Calculated properties

According to r2SCAN meta-GGA, trigonal Pd$_{2}$Al$_{3}$ (#164) (D513 structure, in tension along [10-10], other stresses relaxed) has an interatomic distance of the most elongated Pd-Al neighbor pair at 0% strain in tension of 2.565 Å, an interatomic distance of the most elongated Pd-Al neighbor pair at 1% strain in tension of 2.586 Å, an interatomic distance of the most elongated Pd-Al neighbor pair at 2.5% strain in tension of 2.620 Å, an interatomic distance of the most elongated Pd-Al neighbor pair at 5% strain in tension of 2.678 Å, an interatomic distance of the most elongated Pd-Al neighbor pair at 7.5% strain in tension of 2.742 Å and an interatomic distance of the most elongated Pd-Al neighbor pair at 10% strain in tension of 2.807 Å.